Simulation summary

* BaFe2P2O8 (space group P-1): LDA+U net magnetic moment μ 0.6 Bohr magnetons per atom
* Pb6HgZnSe8 (space group P2/m): DFT (PBE) mean atomic volume 29 Å³ per atom
* K2TaNbO6 (space group P4/mmm), at 5 GPa: HSE06@PBE calculated E_gap 3.5 eV; vs lab value: KTa0.5Nb0.5O3 (alloy) at ambient pressure: band gap 3.6 eV
* Ca2InGe (space group Fmmm): DFT (PBE) calculated E_gap 0.0 eV
* cubic perovskite CsCdF3 (space group Pm-3m), +3.6% uniaxial strain along [001]: CHGNet 0.3.0+D3(BJ) (machine-learned potential) energy difference ΔE with respect to the unstrained lattice 4.635 meV atom⁻¹, applied uniaxial stress (σ > 0 for tension) 2.024 GPa
* ScGa2AlN4 (space group P3m1), +2.4% biaxial strain in the (0001) plane: PET-OMat-S (machine-learned potential) energy difference ΔE with respect to the unstrained lattice 13.79 meV atom⁻¹, mean biaxial stress (tension positive) 7.208 GPa
* SrSn2As2 (space group R-3m), -1.6% biaxial strain in the (0001) plane: revPBE+D3(BJ) (remark: without LO-TO splitting) maximum zone-center phonon frequency (no LO-TO splitting) 204 cm-1
* Ga2PAs (space group P3m1): WC Debye temperature from elastic constants 373.1 K
* BaSrNb2O6 (space group P4/mmm), at 10 GPa: WC density of states N(E) averaged over approximately EF ± 0.2 eV 0.241 states/eV per atom
* W2HfSnS8 (space group C2/m): r2SCAN meta-GGA (remark: doubtful: it includes the strain energy of another functional's geometry) ΔEf -0.8 eV atom⁻¹
* PtNiGeSi (space group P21/m), +2.25% shear strain between [001] and [010]: SevenNet-l3i5 (machine-learned potential) energy difference ΔE with respect to the unstrained lattice 0.419 meV atom⁻¹, σ_shear 0.416 GPa
* chromium aluminum carbide MAX phase, at 3 GPa: DFT (PBE) mean atomic volume 11 Å³ per atom
* B2 WMo: DFT (PBE) (remark: doubtful) average Fermi velocity 5.726 10⁵ m/s
* tellurium (space group P3121): rVV10 (remark: doubtful) energy difference ΔE with respect to the C2/m phase -40.72 meV atom⁻¹
* Al3GaP4 (space group Cm), +1.2% uniaxial strain along [010]: DFT (PBEsol) energy difference ΔE with respect to the unstrained lattice 1.115 meV atom⁻¹, applied uniaxial stress (σ > 0 for tension) 1.492 GPa
* In3P2As (space group P3m1), +2% biaxial strain in the (0001) plane, other dimensions held: PBE0 calculated min. direct gap 1.660 eV
* Co2NiMn (space group I4/mmm), on the lattice of Co2NiAl: DFT (PBE) (remark: doubtful) density of states N(E) averaged over approximately EF ± 0.2 eV 1.362 states/eV per atom, spin polarisation near the Fermi level -40.12 %
* Li2SbNbO6 (space group Amm2): DFT (PBEsol) (remark: doubtful) electron effective mass m* 0.86 m₀
* GaAl4As5 (space group I-4): GFN1-xTB (tight binding) frequency of the lowest Γ-point optical mode (negative values denote imaginary frequencies) 79.92 cm-1
* Tl2BiSbSe4 (space group C2/m), +1% biaxial strain in the (010) plane: DFT (PBEsol) mean atomic volume 28 Å³ per atom
* Au2AgInSn (space group P-6m2): SCAN (remark: doubtful: it includes the strain energy of another functional's geometry) ΔEf -0.2 eV atom⁻¹
* 1T-palladium ditelluride: PET-OMAD-S (machine-learned potential) (remark: without LO-TO splitting) maximum zone-center phonon frequency (no LO-TO splitting) 180 cm-1
* CuScTe2 (space group R-3m): PET-OMAD-S (machine-learned potential) frequency of the lowest Γ-point optical mode (negative values denote imaginary frequencies) 15.75 cm-1
* KBiZr2O6 (space group Pmm2): rev-vdW-DF2 (remark: doubtful) electron effective mass m* 1.36 m₀
* Ga2TeSe (space group P3m1), +1.6% biaxial strain in the (0001) plane: PBEsol+D3 energy difference ΔE with respect to the unstrained lattice 3.834 meV atom⁻¹, mean biaxial stress (tension positive) 1.347 GPa
* Ge4STe3 (space group Pm), +2% uniaxial strain along [001]: GW (G0W0@PBE) (remark: doubtful: the step to a band edge, which was taken from another method's bands, may not hold here) calculated E_gap 0.3 eV
* Sb2AlP3 (space group P-3m1): r2SCAN meta-GGA density of states N(E) averaged over approximately EF ± 0.2 eV 0.316 states/eV per atom
* TiNbN2 (space group P-6m2), +3% uniaxial strain along [0001]: optB88-vdW mean atomic volume 10 Å³ per atom
* Ga4Ge3 (space group C2/m): DFT (PBE) density of states N(E) averaged over approximately EF ± 0.2 eV 0.405 states/eV per atom
* Al4Se3S (space group P3m1), +0.8% biaxial strain in the (0001) plane: r2SCAN+D3(BJ) strain along the (0001) plane normal -0.417 %
* TaWSe4 (space group Pmmn), +2% uniaxial strain along [001]: LAK (remark: doubtful) density of states N(E) averaged over approximately EF ± 0.4 eV 0.406 states/eV per atom
* fluorite titanium dioxide (space group Fm-3m): MACE-MPA-0 (machine-learned potential) frequency of the lowest Γ-point optical mode (negative values denote imaginary frequencies) 147.7 cm-1